Calculated properties

[DFT-r2SCAN] TlAg3O3 (No. 13): formation energy = -0.4 eV atom⁻¹
[DFT-r2SCAN] Na2RuTaO6 (No. 148): formation energy = -2.1 eV atom⁻¹
[DFT-PBE] GdNiSi (No. 62): formation energy = -0.8 eV atom⁻¹
[DFT-r2SCAN] NdPd4Sb12 (No. 204): formation energy = -0.3 eV atom⁻¹